DFT results

- As2 Se2 Te1 [P2_1/c, No. 14]: r²SCAN bulk modulus B 14 GPa
- C4H2ON3ClF6 [P-1, No. 2]: r2SCAN+D4 bulk modulus B 11 GPa
- Nb3AlC2 [P63/mmc]: r²SCAN bulk modulus B 213 GPa
- rubidium ditungstate [P2_1/c, No. 14]: r²SCAN bulk modulus B 56 GPa
- N4 Si1 Ti6 [Cmcm, No. 63]: r²SCAN bulk modulus B 222 GPa
- Fe1 Ni5 [C2/m, No. 12]: r²SCAN bulk modulus B 212 GPa
- Hf2 N4 Zr1 [I-42d, No. 122]: r²SCAN bulk modulus B 209 GPa
- Al2 Fe4 Y3 [P-1, No. 2]: r²SCAN bulk modulus B 82 GPa
- Mn4 Ni2 O12 Zn3 [C2/c, No. 15]: r2SCAN+U bulk modulus B 183 GPa
- Rh2 Sn5 [C2/c, No. 15]: r²SCAN bulk modulus B 99 GPa
- Cu2GeTeSe2 [Imm2]: r²SCAN bulk modulus B 63 GPa
- Ge1 Li2 N2 [P2_1/c, No. 14]: r²SCAN bulk modulus B 89 GPa
- aluminate sodalite Sr4Al6O12S: r²SCAN bulk modulus B 89 GPa
- Cu1 Na1 S2 [Cccm, No. 66]: r²SCAN bulk modulus B 47 GPa
- PrVO3 [Pnma]: r²SCAN bulk modulus B 184 GPa
- Cu1 O3 Ta1 [C2/m, No. 12]: r²SCAN bulk modulus B 62 GPa